DFT results

a free-standing (111) film of 5 cation layers cut from monoclinic (P21/c) Hf0.5Zr0.5O2, Hf and Zr in alternate planes, with 1 H2O taken up on each face per 49 Å² cell / r2SCAN+rVV10 (remark: not checked against measurements; sensitive to the arrangement of H) / cation sublattice layer spacing L1–L2 (L1 at the face with the higher vacuum level E_vac): 2.833 angstrom / cation sublattice layer spacing L2–L3 (L1 at the face with the higher vacuum level E_vac): 2.832 angstrom / cation sublattice layer spacing L3–L4 (L1 at the face with the higher vacuum level E_vac): 2.834 angstrom / cation sublattice layer spacing L4–L5 (L1 at the face with the higher vacuum level E_vac): 2.830 angstrom
unsupported 8-cation-layer HfO2 (110) slab cleaved from the monoclinic P21/c phase, exchange of one O for 2 F on both faces, 3 per face per 38 Å² cell / r2SCAN+rVV10 (remark: not checked against measurements) / interlayer spacing between cation layers 1 and 2 (numbered from the surface, averaged over both faces): 1.595 angstrom / interlayer spacing between cation layers 2 and 3 (numbered from the surface, averaged over both faces): 2.097 angstrom / interlayer spacing between cation layers 3 and 4 (numbered from the surface, averaged over both faces): 1.518 angstrom / interlayer spacing between cation layers 4 and 5 (numbered from the surface, averaged over both faces): 2.098 angstrom
free-standing ZrO2 slab (parent phase: polar orthorhombic Pca21, orientation: (101), cation layers: 12), P ∥ c, 3 H2O(ads) per face and 1 H⁺ transferred (+ face → − face) per 37 Å² cell / r2SCAN+rVV10 (remark: not checked against measurements) / interplanar spacing of cation planes 1 and 2, indexed from the surface the polarization points toward: 1.654 angstrom / interplanar spacing of cation planes 2 and 3, indexed from the surface the polarization points toward: 1.912 angstrom / interplanar spacing of cation planes 3 and 4, indexed from the surface the polarization points toward: 1.791 angstrom / interplanar spacing of cation planes 4 and 5, indexed from the surface the polarization points toward: 1.836 angstrom / interplanar spacing of cation planes 5 and 6, indexed from the surface the polarization points toward: 1.826 angstrom / interplanar spacing of cation planes 6 and 7, indexed from the surface the polarization points toward: 1.828 angstrom